Crystal  Symmetry  Case  Functional  Surface energy [J/m²]
K2TeS3 (potassium thiotellurite)  P-3  (01-12) facet  r2SCAN+rVV10  0.32
MgCdZn2O4(110)  Pmn21  -  r²SCAN  1.08